- anatase TiO2/SiO2 (100) superlattice, 2 and 1 cation planes in turn, stress-free, space group P1, the ideal anatase cell's axes: PBEsol (remark: the same calculation in r2SCAN+rVV10 missed its lab check) soft-mode frequency along a 108 cm-1, soft-mode frequency along b 145 cm-1, soft-mode frequency along c 317 cm-1, soft-mode share of the ionic permittivity along a 0.11, soft-mode share of the ionic permittivity along b 0.17, soft-mode share of the ionic permittivity along c 0.08
- otherwise H-terminated Si(110), band of the Ge-H stretch of GeH3 bonded to Ge (mixed with the Si-H stretch of SiH bonded to three Si; 2 modes per cell) at the reacting site after the step Ge2H6(g) → GeH3* + GeH3* (at two bonded surface atoms (bare Ge and bare Ge)), 1.3 nm² cell: r2SCAN+rVV10 (remark: not checked against measurements; the product may have lower forms) infrared intensity (per cell, field normal to the surface) 7.1 km/mol
- monoclinic HfO2 (P21/c), N on O's site next to Ta on Hf's site, on the O site with 3 Hf neighbours at a mean 2.08 Å, net spin 1 μB at charge +3 and 0 μB at charge +2, in a metastable form at charge +3: DD-r2SCAN (remark: one charge is never the lowest (negative U); the pair isn't bound at some charges; the host also self-traps holes; such barriers missed their lab check, and real ones can be far lower) classical capture barrier from the configuration-coordinate curves (hole capture at charge +2) 0.04 eV, Marcus capture barrier (hole capture at charge +2) 0.03 eV
- isolated Cs atom on a suspended pristine GaSe monolayer, where it lands: r2SCAN+rVV10 Bader charge of Cs 0.88 e, shortest Cs-Se distance 3.55 Å
- hydroxylated α-Al2O3(0001) with 15.3 bridging OH/nm², reaction O-AlMe(OiPr)* + H2O2 → O-Al(OMe)(OiPr)* + H2O (oxidant's insertion; following O-H* + AlMe2(OiPr) → O-AlMe(OiPr)* + CH4; the grafted Al is bonded to one O and one OH of the surface), 1.37 nm² cell: transition-state theory on HSE06-D3(BJ)//r2SCAN+rVV10 (remark: not checked against measurements) log10 of the rate of crossing the barrier in s⁻¹ (from the gas at 1 Torr, per free site, 200 °C) -0.2, log10 of the rate of crossing the barrier in s⁻¹ (from the gas at 1 Torr, per free site, 300 °C) 0.0, log10 of the rate of crossing the barrier in s⁻¹ (from the gas at 1 Torr, per free site, 400 °C) 0.2, log10 of the rate constant of crossing the barrier in s⁻¹ (from the adsorbed state, 100 °C) -0.7, log10 of the rate constant of crossing the barrier in s⁻¹ (from the adsorbed state, 200 °C) 2.1, log10 of the rate constant of crossing the barrier in s⁻¹ (from the adsorbed state, 300 °C) 3.9
- bare surface of amorphous InGaZnO4, band of the antisymmetric deformation of CH3 bonded to two Zn (2 modes per cell) at the reacting site after the step AlMe2* → AlMe* + Me* (earlier: AlMe3 monomer dissociates at its bond to Me), 1.2 nm² cell: rev-vdW-DF2 (remark: such values missed their lab check in r2SCAN+rVV10; one small patch, and a learned potential made the glass; the product may have lower forms) harmonic wavenumber (intensity-weighted mean) 1404 cm-1
- reaction Rh(CH2CHCH2)* → Rh* + CH2CHCH2* on Al/Rh-terminated RhAl(110) precovered with 3.0 I per nm², 1.01 nm² cell: rev-vdW-DF2 (remark: this method puts whole depositions too far uphill) reaction energy (each species adsorbed separately) 0.22 eV
- beta-Ga2O3 (C2/m), F on O's site next to Zn on Ga's site, charge +1, spin 1/2, on the Ga site with 4 O at a mean 1.84 Å and the O site with 3 Ga at a mean 1.91 Å, about C1 symmetry, nucleus: Ga with 6 O at 1.92 to 2.07 Å, 2.03 Å from the atom with the most spin: PBEsol on HSE06 geometries (remark: the isotropic part lacks core polarization) isotropic ⁶⁹Ga hyperfine coupling a -41.5 MHz, axial ⁶⁹Ga hyperfine coupling b (A∥ = a + 2b) -0.11 MHz
- polar orthorhombic (Pca21) HfO2 with Be on 3.12% of the cation sites and compensating vacancies on 1.56% of the O sites, (111) film at -2% biaxial strain, one quasi-random Hf31BeO63 cell: r2SCAN (remark: not checked against measurements) calculated band gap (counting any defect levels) 4.26 eV
- monoclinic (P21/c) Hf0.5Zr0.5O2, clamped to the polar phase's (011) plane at +2% biaxial strain, in its own lowest orientation, one quasi-random Hf16Zr16O64 cell: PBEsol (remark: not checked against measurements) energy relative to the polar Pca21 film 17.0 meV per formula unit
- the reaction CH2C(CH)NCCHN* → CH2C(C)NCCHN* + H* on Co/Si-terminated CoSi2(110): harmonic transition-state theory on optB88-vdW//rev-vdW-DF2 (remark: the same calculation in rev-vdW-DF2 missed its lab check on barriers) log10 of the forward rate constant in s⁻¹ (200 °C) -1.2, log10 of the forward rate constant in s⁻¹ (300 °C) 1.5, log10 of the forward rate constant in s⁻¹ (400 °C) 3.3, log10 of the backward rate constant in s⁻¹ (300 °C, per site at unit coverages) 8.6
- tetragonal polymorph of Hf0.5Zr0.5O2 (P42/nmc) with tin replacing 6.25% of the host cations, clamped to the polar phase's (111) plane at -2% biaxial strain, in its own lowest orientation, one quasi-random Hf15Zr15Sn2O64 cell: r2SCAN+rVV10 (remark: the tetragonal cell is distorted, and is tetragonal only on average) effective coordination number of Sn 5.7, mean bond length of Sn 2.081 Å, effective coordination number of Hf 6.3, mean bond length of Hf 2.120 Å, effective coordination number of Zr 6.3, mean bond length of Zr 2.132 Å
- GaAlAs2 (P-4m2) with Be on 3.12% of the Al sites (3.4×10²⁰ cm⁻³), ordered alloy, periodic array of neutral dopants, at the undoped r2SCAN lattice, no spin-orbit coupling: r2SCAN (remark: not checked against measurements) energy of the conduction valley at Γ relative to the band edge (undoped host) 0.074 eV, change on doping in the energy of the conduction valley at Γ relative to the band edge 0.003 eV, energy of the conduction valley at 0.94 of the way from Γ to M relative to the band edge (undoped host) 0.304 eV, change on doping in the energy of the conduction valley at 0.94 of the way from Γ to M relative to the band edge 0.006 eV
- Si substituting for Cu at the Σ5 (310)[001] symmetric tilt grain boundary in θ-CuAl2, 1.1 solute atoms per nm²: r2SCAN + Landauer transport (remark: this method missed its lab check on pure metals' clean boundaries; may include another fault beside the boundary; the solute hardly binds there; the solute's site lies off the boundary plane; may not be converged) specific resistance added to the clean boundary's 0.067 fΩ m², specific resistance 0.570 fΩ m², mean electron reflection probability 34.5 %, Landauer conductance per area 0.6064 ×10¹⁵ S/m²
- O interstitial near the SiO2/Si(001) interface (model 2), 0.0 Å into the Si from interface 1, bonded to 2 Si at charge 0, Fermi level at the VBM of Si, against O2 molecules: HISS (remark: one site in one model; the defect moves or rebonds away from this site; not checked against measurements) formation energy (charge 0) -4.83 eV
- wurtzite-structure AlN containing 12.5 at.% strontium and 12.5 at.% hafnium relative to total cations, stress-free, one quasi-random Al36Sr6Hf6N48 cell: HSE06 (remark: this method missed its lab check) calculated band gap (counting any defect levels) 2.59 eV